Simulation summary

Calculations on an N dangling bond (backed by two Al and one Ga) near the interface of Si3N4 on the polar faces of Al0.25Ga0.75N (1.0 Å into the Al0.25Ga0.75N from interface 2, the N face, (000-1), of Al0.25Ga0.75N against Si3N4) with HISS (remark: one site in one model; shallow levels aren't counted) yield a stable charge with the Fermi level at the VBM of Al0.25Ga0.75N of 0.00 e and a stable charge with the Fermi level at the CBM of Al0.25Ga0.75N of -1 e. Calculations on an O vacancy near the interface of Al2O3 on Al0.25Ga0.75N(0001) (4.7 Å into the amorphous Al2O3 from interface 2, the N face, (000-1), of Al0.25Ga0.75N against Al2O3, at a site bonded to 3 Al) with HISS (remark: one site in one model; shallow levels aren't counted; a lower structure may be missing) yield a stable charge with the Fermi level at the VBM of Al0.25Ga0.75N of 2 e and a stable charge with the Fermi level at the CBM of Al0.25Ga0.75N of 0.00 e.